Within GGA-PBEsol, the (001) Ti3VO8 surface in Immm, no. 71 (film thickness 9.7 Å) is found to have a density of states within about 0.2 eV of the Fermi level of 0.256 states/eV per atom, a spin polarisation near the Fermi level of 77.42 % and a largest spin moment on one atom of 1.375 μB.

Within GGA-PBEsol, the (100) surface of NpRu2Si2 in I4/mmm (4.1 Å film) is found to have a density of states within about 0.2 eV of the Fermi level of 2.172 states/eV per atom and a spin polarisation near the Fermi level of 72.17 %.

Within r²SCAN, the (010) AgCu5 surface in Cmmm, no. 65 (film thickness 16.4 Å) (remark: doubtful) is found to have a density of states within about 0.2 eV of the Fermi level of 0.374 states/eV per atom.

A film, in (001) orientation, of ordered Ta0.8Nb0.2C (ca. 9 Å thick, outermost tantalum exchanged for vanadium) was studied in BEEF-vdW, where its density of states within about 0.2 eV of the Fermi level equals 0.561 states/eV per atom.

Within r²SCAN+rVV10, La2PtSn2 in C2/m, no. 12 is found to have a density of states within about 0.2 eV of the Fermi level of 0.547 states/eV per atom.

Within r²SCAN, a (110) film of MnPtCuAl (about 11 Å thick, with Ga for the outermost Al) is found to have a density of states within about 0.2 eV of the Fermi level of 0.399 states/eV per atom, a spin polarisation near the Fermi level of -17.73 % and a largest spin moment on one atom of 4.273 μB.

the (100) Ni3Ge surface in I4/mmm, no. 139 (film thickness 3.6 Å) was studied in DFT-LDA (remark: doubtful), where its density of states within about 0.2 eV of the Fermi level equals 1.188 states/eV per atom.

Within GGA-PBEsol, Ca2RuSi2 in C2/m is found to have a density of states within about 0.2 eV of the Fermi level of 0.517 states/eV per atom.

Within vdW-DF3-opt1, a (10-10) film of Ag5Al (about 9 Å thick ({11-20} on the underlying hexagonal axes), with Cu for the outermost Ag) (remark: doubtful) is found to have a density of states within about 0.2 eV of the Fermi level of 0.353 states/eV per atom.

the (311) Ni2B surface in Fm-3m, no. 225 (film thickness 8.7 Å) was studied in WC, where its density of states within about 0.2 eV of the Fermi level equals 0.423 states/eV per atom.

Within GGA-PBEsol, L12 Pt3In is found to have a density of states within about 0.2 eV of the Fermi level of 0.755 states/eV per atom and a mean Fermi velocity of 3.940 10⁵ m/s.

Within r²SCAN, Zr4Mn in I4/m is found to have a density of states within about 0.2 eV of the Fermi level of 0.970 states/eV per atom.